Computed values

DFT (r2SCAN) predicts that Mn3Ga2Al in Cmmm, orthorhombic has a size of the Al NMR quadrupolar coupling CQ of 4.54 MHz and a highest nuclear quadrupole resonance frequency of aluminum of 1.36 MHz.
DFT (r2SCAN) predicts that MoPd6Cu in P4/mmm, tetragonal has a size of the Cu NMR quadrupolar coupling CQ of 5.04 MHz and a highest nuclear quadrupole resonance frequency of copper of 2.52 MHz.
DFT (r2SCAN) gives TlY(SO4)2 in P-3m1, trigonal a size of the S NMR quadrupolar coupling CQ of 5.68 MHz and a highest nuclear quadrupole resonance frequency of sulfur of 2.84 MHz.
DFT (r2SCAN) predicts that Y4Al2O in I4/mmm, tetragonal has a size of the O NMR quadrupolar coupling CQ of 2.77 MHz and a highest nuclear quadrupole resonance frequency of oxygen of 0.831 MHz.
DFT (r2SCAN) predicts that Ba2Sr3Al5Ge in P-6m2, hexagonal has a size of the Ge NMR quadrupolar coupling CQ of 9.84 MHz and a highest nuclear quadrupole resonance frequency of germanium of 1.64 MHz.
DFT (r2SCAN) gives HfZrBiP in P-6m2 a size of the Zr NMR quadrupolar coupling CQ of 6.12 MHz, a highest nuclear quadrupole resonance frequency of zirconium of 1.84 MHz, a principal component of the electric field gradient at the phosphorus site of 0.15 ×10²¹ V/m² and a P quadrupolar asymmetry parameter ηQ of 0.00.
r²SCAN+rVV10 predicts that Rb2Zn2SnTe4 in C2/m, monoclinic has a size of the Zn NMR quadrupolar coupling CQ of 8.82 MHz, a highest nuclear quadrupole resonance frequency of zinc of 2.56 MHz, a principal component of the electric field gradient at the tin site of 10.4 ×10²¹ V/m² and a Sn quadrupolar asymmetry parameter ηQ of 0.04.
r²SCAN+rVV10 predicts that PbSnGeBr6 in P4_2nm, tetragonal has a size of the Ge NMR quadrupolar coupling CQ of 4.04 MHz and a highest nuclear quadrupole resonance frequency of germanium of 0.645 MHz.
DFT (r2SCAN) predicts that Rb2BaCdF6 in P2_1/c, monoclinic has a size of the Ba NMR quadrupolar coupling CQ of 16.7 MHz, a highest nuclear quadrupole resonance frequency of barium of 8.50 MHz, a principal component of the electric field gradient at the cadmium site of 1.04 ×10²¹ V/m² and a Cd quadrupolar asymmetry parameter ηQ of 0.46.
r²SCAN+U gives SrMnTi(PO4)3 in Cc, monoclinic a size of the Mn NMR quadrupolar coupling CQ of 44.4 MHz, a highest nuclear quadrupole resonance frequency of manganese of 12.9 MHz, a principal component of the electric field gradient at the titanium site of -1.52 ×10²¹ V/m², a Ti quadrupolar asymmetry parameter ηQ of 0.46, a size of the Ti NMR quadrupolar coupling CQ of 9.08 MHz and a highest nuclear quadrupole resonance frequency of titanium of 1.90 MHz.
r²SCAN+U gives Rb2UBr4Cl2 in C2/m, monoclinic a size of the Br NMR quadrupolar coupling CQ of 59.1 MHz, a highest nuclear quadrupole resonance frequency of bromine of 30.2 MHz, a principal component of the electric field gradient at the chlorine site of 3.90 ×10²¹ V/m², a Cl quadrupolar asymmetry parameter ηQ of 0.65, a size of the Cl NMR quadrupolar coupling CQ of 7.70 MHz and a highest nuclear quadrupole resonance frequency of chlorine of 4.11 MHz.
r²SCAN+rVV10 gives MgIn3Bi2 in I4_1/amd, tetragonal a size of the Bi NMR quadrupolar coupling CQ of 243 MHz and a highest nuclear quadrupole resonance frequency of bismuth of 37.9 MHz.
DFT (r2SCAN) predicts that Sc2ZrRh3Ge3 in Amm2, orthorhombic has a size of the Zr NMR quadrupolar coupling CQ of 4.37 MHz and a highest nuclear quadrupole resonance frequency of zirconium of 1.31 MHz.
DFT (r2SCAN) gives KLuSiS4 in P2_1, monoclinic a size of the Lu NMR quadrupolar coupling CQ of 786 MHz, a highest nuclear quadrupole resonance frequency of lutetium of 159 MHz, a principal component of the electric field gradient at the silicon site of -1.05 ×10²¹ V/m² and a Si quadrupolar asymmetry parameter ηQ of 0.71.
DFT (r2SCAN) predicts that MgV2Rh9 in P4/mmm, tetragonal has a size of the V NMR quadrupolar coupling CQ of 0.303 MHz and a highest nuclear quadrupole resonance frequency of vanadium of 0.065 MHz.
DFT (r2SCAN) predicts that Zr2Mo3Mn in R-3m has a size of the Mo NMR quadrupolar coupling CQ of 1.98 MHz, a highest nuclear quadrupole resonance frequency of molybdenum of 0.558 MHz, a principal component of the electric field gradient at the manganese site of -3.02 ×10²¹ V/m², a Mn quadrupolar asymmetry parameter ηQ of 0.00, a size of the Mn NMR quadrupolar coupling CQ of 24.1 MHz and a highest nuclear quadrupole resonance frequency of manganese of 7.24 MHz.